r2SCAN-L predicts that CoTe (cobalt monotelluride) [P4/nmm, tetragonal] has an electronic density of states near the Fermi level (within about 0.2 eV) of 1.026 states/eV per atom and an average band velocity magnitude at E_F of 2.753 10⁵ m/s.

DFT-PBEsol gives ScCu2TaO6 [R3, rhombohedral] (remark: doubtful; without LO-TO splitting) a highest-frequency Γ mode without LO–TO splitting of 746 1/cm.